Calculated properties

Task: estimate the HSE06//r2SCAN+rVV10 result for the surface obtained by adsorbing 15.1 HCl per nm² on bare a-HfO2 (1.20 nm² surface cell) (remark: a rebuilt layer, which a real surface needn't reach; one patch of a glass that a learned potential made).
Answer: highest occupied level of the slab's upper half (relative to vacuum) -8.57 eV and lowest unoccupied level of the slab's upper half (relative to vacuum) -3.43 eV